{"formula": "Cu self-diffusion along the Σ13 (510)[001] symmetric tilt grain boundary in fcc Cu", "xc": "DFT (PBEsol)", "remark": "the same calculation in r2SCAN missed its lab check", "formation energy of a Cu vacancy, E_f^vac [eV]": 0.31, "E_f(Cu_i) [eV]": 0.21}
{"formula": "aluminum- and yttrium-doped Pca2_1 ZrO2 with the two dopants on 6.25% and 6.25% of the cation sites respectively and 3.12% of the O sites vacant for charge compensation", "case": "at zero stress, single quasirandom Zr28Al2Y2O62 supercell without domain walls, tensor axes: 1 long axis, 3 along P (P = 0 in fluorite)", "xc": "HSE06 hybrid DFT", "remark": "not checked against measurements; a more distorted form of the stress-free polar phase is lower", "e33 [C/m2]": -1.72, "e31 [C/m2]": -1.96, "e32 [C/m2]": -1.61, "e15 [C/m2]": -0.28, "e24 [C/m2]": 0.71}
{"formula": "gaseous Ir(OH)2", "case": "name: dihydroxoiridium", "xc": "ωB97X-D3(BJ)", "remark": "a ground state's spin is unsure", "zero-point energy correction [eV]": 0.703, "minimum harmonic frequency ω_min [cm⁻¹]": 38, "highest harmonic vibrational frequency [cm⁻¹]": 3868}
{"formula": "Si(110)/SiO2/HfO2 stack", "case": "Si atom (bonded to 1 H at 1.50 Å and 3 Si at 2.37 to 2.38 Å; 5.0 Å from the defect's centre; 0.6 Å into the Si from the Si/SiO2 interface at the channel's lower face) at interstitial H (charge +1; 1.5 Å into the amorphous SiO2 from the SiO2/HfO2 interface nearest the channel's lower face) in a stack", "xc": "HSE06 ΔSCF", "remark": "atoms' shifts narrowly missed their lab check; one small model of the interface; the frozen core made Si's shifts 12% too large in test molecules", "Si 2p core-level shift relative to the same atom in the defect-free structure [eV]": 0.19}
{"formula": "clean tungsten (110) surface", "case": "reaction AlMe2(OiPr) → AlMe(OiPr)* + Me* (AlMe2(OiPr) = isopropoxodimethylaluminium) at a full inhibitor layer of acetic acid (bound by AcOH → C2H3O2* + ½ H2; 7.4 per nm²), 1.48 nm² supercell, gas pressure 10 Pa", "xc": "transition-state theory on optB88-vdW//r2SCAN+rVV10", "remark": "not checked against measurements; from a constrained structure, not a true saddle; the final products' energy is unknown; the inhibitors move aside, over an unknown barrier; with estimated vibrations", "log10 of the net rate per site in s⁻¹ at 150 °C, for this reaction in the absence of competing ones": -72.9, "log10 of the net rate per site in s⁻¹ at 250 °C, for this reaction in the absence of competing ones": -57.6, "log10 of the net rate per site in s⁻¹ at 350 °C, for this reaction in the absence of competing ones": -48.8}
{"formula": "fragmentation of Si(CH3)3(OC(CH3)(CHC(CH3)(O))) adsorbed on Mo(110) into the surface species Si(CH3)3 and 2,4-pentanedionate", "case": "acac: acetylacetonate", "xc": "r2SCAN+rVV10//rev-vdW-DF2", "remark": "not checked against measurements", "ΔE_rxn (species adsorbed separately) [eV]": -0.70}
{"formula": "wz-Al0.83Sc0.17N with a cation-site In concentration of 12.5%", "case": "cell and ions relaxed to zero stress, single Al34Sc8In6N48 SQS cell", "xc": "DFT-LDA", "remark": "the same calculation in r2SCAN+rVV10 missed its lab check", "electromechanical coupling coefficient k_t² [%]": 11.6}
{"formula": "gas-phase reaction TaBr → Ta + Br", "xc": "r2SCAN-D4//PBE0-D3(BJ)", "remark": "spin-orbit coupling is treated only roughly; a ground state's spin is unsure", "bond dissociation energy at 298 K (as an enthalpy) [kJ/mol]": 371.6}
{"formula": "IrCl3–purge–SiH3CH3–purge sequence for thermal ALD of IrSi on the Si-terminated IrSi(011) substrate (lattice constants b < a < c)", "case": "doses: 10 Pa for 2 s then 100 Pa for 10 s, with 5 s purges", "xc": "a mean-field microkinetic model on optB88-vdW//rev-vdW-DF2 (worse than guessing on published processes)", "remark": "this model missed its lab check; growth from the precursor alone may be false; some by-products' volatility is assumed; saturation is unsure, as dense layers rebuild the surface; unlimited, CVD-like growth from an endless supply of gas", "net growth per cycle (GPC) of Ir at 400 °C [atoms/nm²]": 1800, "net growth per cycle (GPC) of Si at 400 °C [atoms/nm²]": 2100}
{"formula": "amorphous InGaZnO4", "case": "Zn atom (bonded to 4 O; 2.99 Å from the defect) at interstitial H (charge +1; as a hydroxyl; nearest metals Zn at 2.4 Å, Zn at 2.5 Å, Zn at 2.5 Å, In at 2.7 Å and Ga at 2.9 Å)", "xc": "r2SCAN meta-GGA", "remark": "not checked against measurements; a learned potential made the glass; without the cell's charged background, about 0.2 eV higher per unit of positive charge; with the core hole its sign may differ", "initial-state contribution to the Zn 1s binding energy shift from the average over Zn atoms in the defect-free film [eV]": -0.23, "change in the atom's initial-state Zn 1s binding energy on introducing the defect [eV]": 0.20}
{"formula": "wurtzite GaN", "sg": "P63mc", "case": "Ir on Ga's site, net spin 0 μB at charge +2 and 1 μB at charge +1", "xc": "r2SCAN meta-GGA", "remark": "such barriers missed their lab check, and real ones can be far lower", "ΔE_b for e⁻ capture (Marcus), initial charge state +2 [eV]": 0.33, "classical activation energy for hole capture at charge +1, from the CC diagram [eV]": 0.08, "Marcus barrier height for hole trapping at the defect with charge +1 [eV]": 0.06}
{"formula": "the reaction SiClF3* → SiF3* + Cl* on Si-terminated hexagonal MoSi2(10-11)", "xc": "optB88-vdW//rev-vdW-DF2", "remark": "the same calculation in rev-vdW-DF2 missed its lab check", "forward barrier E_a,fwd, referenced to the adsorbed reactant [eV]": 0.76, "apparent activation barrier, referenced to the gas-phase reactant [eV]": 0.39}
{"formula": "the gas-phase reaction SiCl3OCH(CH2N(CH3)2)(CH3) → SiCl3OCH(CH2NCH3)(CH3) + CH3", "xc": "r2SCAN+rVV10//PBE0-D3(BJ)", "remark": "not checked against measurements", "reaction enthalpy Δ_rH at T = 298 K [kJ/mol]": 276.3}
{"formula": "anatase-phase TiO2 with 2 Ti replaced by Ta and 2 O replaced by N in a cell of 8 formula units", "case": "energetically preferred among sampled configurations, mechanically free", "xc": "DFT (PBEsol)", "remark": "the same calculation in r2SCAN+rVV10 missed its lab check; these methods wrongly put other TiO2 phases below rutile", "energy relative to rutile [meV per formula unit]": -83.5}
{"formula": "Ag_Si in RhSi(011) (MnP type, Si termination, depth 1.4 Å)", "case": "silver atom shifts off its nominal site on relaxing, crystal axes b < a < c", "xc": "BEEF-vdW on rescaled rev-vdW-DF2 geometries", "remark": "the same calculation in rev-vdW-DF2 missed its lab check on pure metals", "substitution energy of Ag for Si relative to bulk Ag and bulk Si [eV]": 2.43, "E_seg (vs. equivalent site 4.2 Å deep, negative when this site is preferred) [eV]": -0.99}
{"formula": "substitutional Re at the Zr site in a freestanding β-ZrNCl monolayer", "xc": "dielectric-dependent range-separated hybrid r2SCAN", "remark": "depends on the cell's size; such values missed their lab check", "(+1/0) thermodynamic transition level above the valence band edge [eV]": 2.89, "(+1/0) thermodynamic transition level below the conduction band edge [eV]": 0.99, "absolute (+1/0) transition level (vacuum level = 0) [eV]": -5.08, "(0/-1) thermodynamic transition level above the valence band edge [eV]": 3.47, "(0/-1) thermodynamic transition level below the conduction band edge [eV]": 0.41, "absolute (0/-1) transition level (vacuum level = 0) [eV]": -4.50}
{"formula": "hydroxyl-covered monoclinic ZrO2(-111) with a bridging OH density of 4.5 × 10¹⁴ cm⁻²", "case": "surface Zr atom (bonded to 6 O; 1.4 Å below the adsorbate-free surface's top heavy atom) beside intact adsorbed SiMe3(NMe2), adsorption density 0.75 nm⁻²", "xc": "HSE06 ΔSCF on r2SCAN+rVV10 geometries", "remark": "its lab check passed, but had no case like this; a bond of the surface opens; less sure for a transition metal in a compound", "Zr 3d5/2 chemical shift referenced to the substrate's own Zr 3d5/2 line [eV]": 0.32}
{"formula": "gas-phase reaction W(OiPr)6 → W(OH)(OiPr)5 + propene", "xc": "transition-state theory on r2SCAN-D4//PBE0-D3(BJ)", "remark": "not checked against measurements", "log10[k∞(200 °C)/s⁻¹]": -10.4, "log10[k∞(300 °C)/s⁻¹]": -6.1, "log10[k∞(400 °C)/s⁻¹]": -3.0}
{"formula": "aqueous-phase H3O⁺-promoted hydrolysis of the Si–N linkage in a Si(NHSiH3)(OSiH3)(OH)-NHSiH3 cluster representing silicon oxynitride", "case": "with 3 extra explicit water molecules and 1 M etchant, via an associative route", "xc": "B3LYP-D4/C-PCM", "remark": "this method missed its lab check; ωB97M-V's Si-N barriers are far below those from measured etch rates", "Gibbs free energy rise ΔG (25 °C, between the two barrier-defining points of ωB97M-V) [kJ/mol]": 61.4}
{"formula": "pseudomorphic Al on bare θ-TaN(0001), ending in Ta", "xc": "DFT (PBEsol)", "remark": "the same calculation in r2SCAN+rVV10 missed its lab check on wetting", "energy per atom to add ML 1, referenced to strain-free bulk metal (negative if wetting) [eV]": -0.97, "film growth energy per atom for monolayer 2, referenced to the relaxed bulk metal [eV]": -0.13, "film growth energy per atom for monolayer 3, referenced to the relaxed bulk metal [eV]": -0.03, "Δγ for the first monolayer, bulk-metal reference [J m⁻²]": -2.09, "energy released per atom on forming the first monolayer from free gas-phase atoms (positive if exothermic) [eV]": 4.78}
{"formula": "H interstitial in amorphous In-Ga-Zn-O (In:Ga:Zn = 4:1:1)", "case": "averaged across samples", "xc": "r2SCAN + transition-state theory", "remark": "a learned potential made the glass; the activation energy is too high, to judge by measurements", "log10 of the defect diffusivity in cm²/s, charge +1, 100 °C": -18.6, "log10 of the defect diffusivity in cm²/s, charge +1, 200 °C": -15.0, "log10 of the defect diffusivity in cm²/s, charge +1, 300 °C": -12.7, "log10 of the defect diffusivity in cm²/s, charge +1, 400 °C": -11.0}
{"formula": "the reaction AlH2(CH2CHCH2)* → AlH2* + CH2CHCH2* on Al/Ni-terminated NiAl(110)", "xc": "optB88-vdW//rev-vdW-DF2", "remark": "the same calculation in rev-vdW-DF2 missed its lab check", "forward barrier E_a,fwd, referenced to the adsorbed reactant [eV]": 0.68, "apparent activation barrier, referenced to the gas-phase reactant [eV]": -1.39}
{"formula": "gaseous PdCl", "case": "name: palladium monochloride", "xc": "r2SCAN-D4//ωB97X-D3(BJ)", "remark": "not checked against measurements", "ionisation energy (vertical) [eV]": 9.58, "IE_ad [eV]": 9.54, "vertical electron affinity [eV]": 2.01, "adiabatic EA [eV]": 2.00, "anion vertical electron detachment energy (VEDE) [eV]": 2.05}
{"formula": "C-type yttrium oxide", "case": "interstitial H (H_i), charge -1, C3 symmetry, local vibrational mode: the 2nd highest of 2", "xc": "r2SCAN meta-GGA", "harmonic vibrational wavenumber [cm⁻¹]": 992, "harmonic frequency with the defect's H replaced by D [cm⁻¹]": 725}